Computed values

| crystal | symmetry | system | functional | energy relative to the unstrained cell [meV/atom] | mean in-plane stress, positive in tension [GPa] |
|---|---|---|---|---|---|
| 3C-SiC | F-43m | (110) plane strained biaxially by +1.5% | PET-OMat-S (machine-learned potential) | 7.728 | 7.639 |